Task: estimate the r²SCAN+U result for monoclinic CrMn$_{2}$K$_{2}$O$_{6}$ in C2.
Answer: energy above hull 22 meV/atom and density 3.95 g/cm³

Task: estimate the r²SCAN+rVV10 result for Sn4Te3S in R-3m.
Answer: shear modulus 31.1 GPa, Young's modulus 77.1 GPa, Poisson ratio 0.24, density 6.24 g/cm³, hydrostatic bulk modulus 49.5 GPa and universal anisotropy index 2.2

Task: estimate the r²SCAN+rVV10 result for La6TeSe2S3 in C2/m.
Answer: field gradient Vzz (Te) -0.87 ×10²¹ V/m², field gradient's asymmetry (Te) 0.80, field gradient Vzz (Se) -0.68 ×10²¹ V/m² and field gradient's asymmetry (Se) 0.66

Task: estimate the DFT-r2SCAN result for hexagonal Sn$_{2}$NiZr$_{6}$ in P-62m.
Answer: elastic constant (C11) 197 GPa, elastic constant (C12) 67.8 GPa, elastic constant (C13) 94.5 GPa, elastic constant (C33) 145 GPa and elastic constant (C44) 74.5 GPa

Q: What does DFT-r2SCAN give for Cs6U5O12(AsO4)4 in P-1?
A: The electrons per atom (filled shells, Cs 5p) is 5.9, the band centre from the valence band top (filled shells, Cs 5p) is -6.08 eV, the electrons per atom (filled shells, U 6d) is 1.7, the band centre from the valence band top (filled shells, U 6d) is -3.23 eV, the electrons per atom (filled shells, U 5f) is 2.6 and the band centre from the valence band top (filled shells, U 5f) is -1.74 eV.

Q: What does r²SCAN+rVV10 give for orthorhombic Pu$_{2}$CuRbSe$_{4}$ in Cmcm?
A: The mean Bader basin volume (Rb) is 26.5 Å³, the mean Bader basin volume (Cu) is 14.7 Å³, the mean Bader basin volume (Pu) is 21.5 Å³ and the mean Bader basin volume (Se) is 33.2 Å³.

Task: estimate the DFT-r2SCAN result for monoclinic Pt$_{2}$Co$_{3}$Nb$_{2}$ in C2/m.
Answer: states at the Fermi level 0.65 per eV per atom

Task: estimate the r²SCAN+rVV10 result for hexagonal ZnRh$_{2}$NiBa$_{4}$ in P-6m2.
Answer: mean Bader charge (Ba) 0.81 e, mean Bader charge (Ni) -0.55 e, mean Bader charge (Rh) -1.21 e and mean Bader charge (Zn) -0.24 e